With a learned potential, on a structure that the potential relaxed and DFT didn't, we obtain for Co5Pd10S2 [I-4m2] a volume of the MLFF-optimized structure without DFT optimization of 14.09 Å³ per atom, an energy of formation ΔE_f from a machine-learned interatomic potential at the geometry optimized with that potential rather than DFT of -0.063 eV/atom and a machine-learned force field energy above the hull of competing phases (MLFF-optimised geometry, not optimised by DFT) of 106 meV/atom.
With a learned potential, on a structure that the potential relaxed and DFT didn't, we obtain for Cs2VSe2O9 [Cc] a volume of the MLFF-optimized structure without DFT optimization of 17.54 Å³ per atom, an energy of formation ΔE_f from a machine-learned interatomic potential at the geometry optimized with that potential rather than DFT of -1.605 eV/atom and a machine-learned force field energy above the hull of competing phases (MLFF-optimised geometry, not optimised by DFT) of 21 meV/atom.